First-principles data

formula	space group	system	theory	result	observed
eta-Nb3Fe3N	-	-	DFT (r2SCAN)	volume per atom 13 Å^3/atom	-
MgCdZn2S4 (magnesium cadmium zinc sulfide)	I-42m	-	r2SCAN+rVV10	volume per atom 21 Å^3/atom	-
Sr2Mg(BO3)2	C2/m	-	DFT (r2SCAN)	calculated density 4.24 g cm⁻³; decomposition energy ΔE_d (compound minus competing phases) -26 meV/atom; E_coh 6.19 eV/atom	-
rutile (TiO2)	-	(110) surface plane	DFT (r2SCAN)	E_surf 0.6 J/m2	TiO2 (rutile, P42/mnm): mean surface energy 2.2 J/m² (surface enthalpy)